The etch step *Ga + *AsH2 + HBr(g) → *Ga-Br + AsH3(g) (HBr turning AsH2 into AsH3, with its Br going to Ga; once the site has reacted with 2 HBr) on clean In$_{0.5}$Ga$_{0.5}$As(110) surface (simulation box with 1.46 nm² in-plane area) was studied in HSE06-D3(BJ)//r2SCAN+rVV10 (remark: not checked against measurements; a better way to the gas may need less; includes a rearrangement after desorption; the alloy is an ordered stand-in), where its desorption energy of the gaseous product equals 0.24 eV.